DFT results

| formula | system | method | remark | result |
|---|---|---|---|---|
| pristine InAs(110) | W atom (in F5W; bonded to 5 F, and to As of the surface) of the adsorbed product of the step WF6 → WF5* + F*, adsorption density 0.64 nm⁻² | r²SCAN on r²SCAN+rVV10 geometries | the product may have lower forms; less sure, as electrons probably drifted into a level that the hole pulls down | q_Bader(W) with the core hole (hole charge included) 2.57 e; increase in the adsorbate's Bader electron population with the core hole (an overestimate of the charge transfer) 1.06 |
| bare Ti(0001) | W atom (in Cl4W; bonded to 4 Cl, and to 5 Ti of the surface) of the adsorbed product of the step WCl5 → WCl4* + Cl*, coverage 0.84 per nm² | r²SCAN on r²SCAN+rVV10 geometries | the product may have lower forms | ground-state partial charge on W from Bader analysis 0.23 e; q_Bader(W) with the core hole (hole charge included) 0.01 e; increase in the adsorbate's Bader electron population with the core hole (an overestimate of the charge transfer) 1.06 |
| W(110) slab with a p(2×1) array of O adatoms in threefold-coordinated hollows (½ monolayer) | surface W atom (bonded to 2 O and 10 W, and to S of the adsorbate; 1.1 Å below the adsorbate-free surface's top heavy atom) beside reacted EtSH (split into C2H5S (on W) and H (on W)), adsorption density 0.88 nm⁻² | r²SCAN on r²SCAN+rVV10 geometries | other products may be lower | ground-state partial charge on W from Bader analysis 0.77 e; q_Bader(W) with the core hole (hole charge included) 0.22 e |
| single W impurity in carbon-doped silicon oxide (SiCOH) with 25% CH2 bridging | total charge +1, sample mean over the set of cells | r²SCAN | the glass is a bond-switching model; an electronic state is unsure; a saddle is unconfirmed | Bader charge of W at the transition state of migration 1.23 e; total spin magnetic moment at the top of the migration barrier 2.3 μB; NN distance of W (migration transition state, TS) 1.75 Å; network deformation energy of the glass in the activated state of the diffusion hop 5.57 eV |